Q: What does PBEsol+D3 give for TlBa$_2$KI$_6$ (R3, no. 146)?
A: The hole mass (harmonic mean over directions) is 4.393 m_e.

Q: What does GGA-PBEsol give for TiW$_3$ (Pm$\bar{3}$n, no. 223)?
A: The volume is 15.8 Å³ per atom.

Q: What does r²SCAN give for SnZnTi$_2$ (P4/mmm, no. 123)?
A: The density of states within about 0.2 eV of the Fermi level is 0.906 states/eV per atom, the mean Fermi velocity is 2.852 10⁵ m/s, the Drude plasma energy (mean over directions) is 3.920 eV, the Drude plasma energy (in the basal plane) is 4.197 eV, the Drude plasma energy (along c) is 3.296 eV and the resistivity times mean free path, ρλ (mean over directions) is 11.86 10⁻¹⁶ Ω m².

Task: estimate the GW (G0W0@r2SCAN) result for YCd$_2$SbO$_6$ (R3, no. 146).
Answer: calculated band gap 3.60 eV

Task: estimate the HSE result for Al$_3$GaAs$_2$PSb (Pm, no. 6) (+0.5% biaxial strain in the (001) plane).
Answer: calculated smallest direct gap 0.946 eV, energy relative to the unstrained cell 0.586 meV/atom and mean in-plane stress, positive in tension 0.783 GPa

Task: estimate the r²SCAN result for GaPt$_2$Hf (P6$_3$/mmc, no. 194) (remark: without LO-TO splitting).
Answer: top optical phonon 223 cm⁻¹

Q: What does r²SCAN give for ZnHg3S4 (R3m)?
A: The lowest optical phonon at the zone centre (negative if imaginary) is 17.95 cm⁻¹.

Task: estimate the PBEsol+SOC result for Ti$_2$SiGe (Amm2, no. 38).
Answer: density of states within about 0.2 eV of the Fermi level 0.394 states/eV per atom and mean Fermi velocity 2.834 10⁵ m/s

Task: estimate the CHGNet 0.3.0+D3(BJ) (machine-learned potential) result for α-Bi2O3 (P21/c) (-0.8% biaxial strain in the (001) plane) (remark: doubtful: it relaxed to a cell whose proportions differ from the given one's by over 8%).
Answer: energy relative to the unstrained cell 0.628 meV/atom and mean in-plane stress, positive in tension -0.758 GPa

Q: What does GGA-PBEsol give for Sr$_5$BaSi$_2$O$_{10}$ (Fmm2, no. 42) (-1.2% biaxial strain in the (001) plane)?
A: The calculated band gap is 3.58 eV.

Task: estimate the N12 result for Al$_8$Zr$_3$Lu (P3m1, no. 156).
Answer: density of states within about 0.4 eV of the Fermi level 0.429 states/eV per atom

Q: What does HSE give for Cu$_2$Ni$_4$IrCo (I4/mmm, no. 139)?
A: The density of states within about 0.4 eV of the Fermi level is 0.373 states/eV per atom, the spin polarisation near the Fermi level is -41.20 %, the largest spin moment on one atom is 2.440 μB and the energy of mixing from CoNi2Cu and IrNi2Cu in the P4/mmm structure is -102.7 meV/atom.

Task: estimate the GGA-PBEsol result for Pd$_2$HfSi (P6$_3$/mmc, no. 194).
Answer: elastic constant C33 302.4 GPa, elastic constant C44 68.05 GPa, Poisson's ratio (Hill average) 0.336, longitudinal speed of sound in a polycrystal 5.061 km/s, transverse speed of sound in a polycrystal 2.515 km/s and elastic Debye temperature 333.6 K

Task: estimate the HSE result for InWTi$_2$ (P4/mmm, no. 123).
Answer: density of states within about 0.2 eV of the Fermi level 0.428 states/eV per atom and mean Fermi velocity 4.641 10⁵ m/s

Task: estimate the HSE result for Zr$_2$Sb$_2$S (I4/mmm, no. 139).
Answer: calculated band gap 0.00 eV

Q: What does HSE give for IrPtCu2 (P4mm)?
A: The energy of formation is 0.05 eV per atom.